Simulation summary

With r2SCAN, we obtain for an O atom (bonded to 2 In and 1 Ga; 3.25 Å from the defect) at an O vacancy (charge 0; the missing O was bonded to 3 In; nearest metals In at 1.8 Å, In at 2.2 Å, In at 2.3 Å, In at 2.8 Å and Ga at 3.8 Å) in amorphous ternary oxide containing indium and gallium in a mole ratio of 3 to 1 (remark: such values missed their lab check; a learned potential made the glass) a ¹⁷O NMR quadrupolar coupling parameter C_Q of 5.67 MHz and a η (EFG) of 0.23. Calculations on the Rh_2 cluster on OH/H-terminated Si(100)-(2×1) (one OH and one H per dimer, all OH on the same side of the dimer row) (most stable structure found, including reactions with the surface) with r2SCAN+rVV10 (remark: this method missed its lab check; may include a change of the surface itself; an atom lies within the surface; it reacts with the surface, and a lower structure may well be missing) yield an Eb = [n E_adatom/slab − E_cluster/slab − (n − 1) E_slab]/n of 0.18 eV. Calculations on the reaction Co(CH3C(O)CHC(CH2)O)(acac)2* → Co(acac)2* + CH3C(O)CHC(CH2)O* on Si-terminated CoSi2(111) (acac: acetylacetonate) with r2SCAN+rVV10//rev-vdW-DF2 (remark: the same calculation in rev-vdW-DF2 missed its lab check; no saddle, as the path falls straight to the products; the top lies below the separated reactants or products) yield an energy of the highest point on the proposed path relative to the adsorbed reactant of -0.43 eV. Calculations on gaseous Si(nPr)F (name: fluoro(propyl)silicon) with ωB97M-V//ωB97X-D3(BJ) (remark: not checked against measurements) yield an adiabatic ionization energy of 8.30 eV. Calculations on a C atom (in C8H13HfO; bonded to 3 H and O) of the adsorbed product of the step O-H* + Hf(MeCp)2Me(OMe) → O-Hf(MeCp)Me(OMe)* + MeCpH on hydroxylated monoclinic HfO2(-111) surface (2.3 terminal OH/nm², 2.3 bridging OH/nm²) (adsorbed at a surface density of 0.76 × 10¹⁴ per cm²) with r2SCAN on r2SCAN+rVV10 geometries (remark: the product may have lower forms) yield a ground-state Bader charge of C of 0.45 e, a Bader atomic charge q(C) in the core-hole final state, hole charge counted of -0.59 e and an extra electrons in the adsorbate's Bader volumes with the core hole relative to the ground state (overestimate of charge transfer) of 0.16. With PBE0-D3(BJ)/SMD//B3LYP-D4 with no outer waters, we obtain for the aqueous equilibrium [Ga(C2H8N2)(H2O)4]³⁺ + C2H8N2 ⇌ [Ga(C2H8N2)2(H2O)2]³⁺ + 2 H2O (ligand, in any protonation state: ethylenediamine) (remark: the same calculation in ωB97M-V/SMD missed its lab check; the method's mean absolute error on like measurements is 8.8 log units) a log K for binding at 25 °C of 17.5. With ωB97M-V/C-PCM//B3LYP-D4, we obtain for the aqueous cleavage of the W-O bond of WO2(OH)-OWO2OH (a cluster model of WO3) by water (3 further explicit waters, in pure water, hydrolysis) (remark: this method missed its lab check; the metal has fewer neighbors than in many solids, so may react far more easily than its film; the metal may hold too few waters; ωB97M-V's barriers on metals are below measured ones; forms with a further bridge, which can be much lower, were left out) a Gibbs energy of activation at 25 °C taken as the largest increase from the reactants or any preceding minimum of 55.4 kJ mol⁻¹ and a log10 of the per-bond transition state theory rate in s⁻¹ at 25 °C in pure H2O of 3.1. With HSE06, we obtain for C(O)–Ti(Ga) in monoclinic Ga2O3 (lowest-energy configuration for each charge state) (remark: the pair may not be bound; not checked against measurements) a change in defect formation energy at -1.5% volumetric strain under hydrostatic deformation, charge state +3, Fermi level at the VBM of 146 meV, a change in defect formation energy at +1.5% volumetric strain under hydrostatic deformation, charge state +3, Fermi level at the VBM of -153 meV, a formation enthalpy change of the defect in charge state +3 with -2% equibiaxial strain in the (001) plane, Fermi energy at the valence-band edge of 94 meV, a formation enthalpy change of the defect in charge state +3 with +2% equibiaxial strain in the (001) plane, Fermi energy at the valence-band edge of 164 meV, a ΔEf (q = +3, EF = E_VBM) at -1% strain under uniaxial stress along [100] of -56 meV and a ΔEf (q = +3, EF = E_VBM) at +1% strain under uniaxial stress along [100] of 62 meV. Calculations on (Ca, Ti)-codoped w-AlN with Ca on 8.33% and Ti on 8.33% of cation sites ((0001) growth plane, 0% biaxial strain, disorder represented by a single quasi-random Al40Ca4Ti4N48 supercell) with r2SCAN+rVV10 (remark: this method missed its lab check) yield an ordinary component of the high-frequency dielectric tensor, E ⊥ c of 4.72 and an ε∞ parallel to c of 4.99. With RPBE, we obtain for Re at the Σ13 (510)[001] symmetric tilt grain boundary in bcc Mo (one solute atom per 0.76 nm²) (remark: the same calculation in r2SCAN missed its lab check) an energy change on moving the solute from a substitutional site in bulk Mo to the most stable segregation site of -0.27 eV. With harmonic transition-state theory on optB88-vdW//rev-vdW-DF2, we obtain for H2O* + Br* → HBr* + OH* on the Si-terminated (10-11) surface of hexagonal MoSi2 (remark: the same calculation in rev-vdW-DF2 missed its lab check on barriers) a log10 of the backward rate constant in site⁻¹ s⁻¹ at 300 °C and unit coverages of 10.4. With transition-state theory on optB88-vdW//r2SCAN+rVV10, we obtain for the reaction N-H* + Ru(EtCp)2 → N-Ru(EtCp)* + EtCpH (Ru(EtCp)2 = bis(ethylcyclopentadienyl)ruthenium) at a full inhibitor layer of acetic acid (bound by AcOH + NH2* → C2H3O2* + NH3; 4.3 per nm²) on amorphous Si3N4 with surface densities of 4.3 NH2 and 4.3 NH per nm² (supercell area 1.16 nm², p_gas = 10 Pa) (remark: not checked against measurements; its edge-sharing tetrahedra may be unusually reactive; one patch of a glass that a learned potential made; the slab has a lower form; with estimated vibrations) an Arrhenius-form activation energy for release of the gaseous product from the surface at 250 °C of 0.75 eV and a log10 k_des (k_des in s⁻¹) for the gaseous product at 250 °C of 11.2.